Calculated properties

| Compound | Case | Theory | Remark | Segregation energy relative to an interstitial site in bulk RuAl (negative = favourable) [eV] |
|---|---|---|---|---|
| interstitial fluorine impurity at the Σ5 (210)[001] symmetric tilt grain boundary of CsCl-type RuAl | energetically preferred interstitial position, 1.19 nm² of boundary area per solute atom | r2SCAN | not checked against measurements | -1.75 |
| F in an interstitial site at the commensurate RuAl(110)/TiN(111) interface with N termination on the TiN side | solute at the most stable interstitial site, one per 1.64 nm², 13:21 coincidence cell, 11.3° rotation, TiN strained by 1.7% and -1.2% | r2SCAN | not checked against measurements; an idealized interface, with no sites tried inside the TiN; a lower, rearranged form isn't counted | -1.70 |